{"compound": "InGaSSe", "space_group": "#160", "system": "atomically thin sheet, layer count 2", "method": "HSE06@PBE", "calculated direct gap E_g,dir [eV]": 2.023}
{"compound": "gamma-TaNO", "system": "(001) facet, 19.2 Å thick", "method": "PBEsol", "surface energy σ [J m-2]": 1.26}